DFT results

Compound	Space group	System	Method	Result
RuCoNi	Cm	-1.2% biaxial strain in the (100) plane	PBEsol	lattice parameter along the a axis 11.10 Å; unit cell dimension b 2.515 Å; unit cell dimension c 4.994 Å; density 10.68 g cm⁻³; average nearest-neighbor distance 2.464 Å; d_min(Ni–first shell) 2.457 Å
Cd3Mg2STe4	Cm	-2.4% [010] uniaxial strain	PBE	lattice parameter along the a axis 15.10 Å; unit cell dimension b 4.430 Å; unit cell dimension c 11.19 Å; density 4.714 g cm⁻³; average nearest-neighbor distance 2.710 Å; d_min(Cd–first shell) 2.602 Å
ZnFe2K3F9	P4/mmm	-	PBE+U	lattice parameter along the a axis 4.208 Å; unit cell dimension c 12.30 Å
Nb2LiKO6	C2	-	r2SCAN	lattice parameter along the a axis 5.261 Å; unit cell dimension b 9.623 Å; unit cell dimension c 5.479 Å; density 3.926 g cm⁻³; average nearest-neighbor distance 2.025 Å; β angle of the conventional unit cell 91.04 °